Within PBE+D3, a substitutional carbon impurity at the nitrogen site (C_N) (site 2 of 6) in Al2GaN3 (space group #156) (doped with 16.7% carbon) (remark: doubtful) is found to have a net spin magnetisation per cell of 0.211 μB and a largest local magnetic moment (spin contribution) of 0.063 μB.
A neutral Se vacancy in HfTiS3Se (space group P3m1) (24-atom cell) was studied in PBE+D3(BJ) (remark: doubtful: the moment doesn't fit the electron count, so bands are partly filled on this k-mesh), where its net spin magnetisation per cell equals 1.126 μB and its largest local magnetic moment (spin contribution) equals 0.144 μB.